Calculations on TiSn3O8 [Pc, #7] with DFT (r2SCAN) yield a theoretical density of 6.28 g/cm^3, a decomposition energy ΔE_d (compound minus competing phases) of 18 meV atom⁻¹ and an E_coh of 5.31 eV/atom.
Calculations on Zr5N4 [P-3m1, #164] with r2SCAN+D4 yield a theoretical density of 7.06 g/cm^3, a decomposition energy ΔE_d (compound minus competing phases) of 20 meV atom⁻¹ and a density of states at the Fermi level of 0.46 per eV per atom.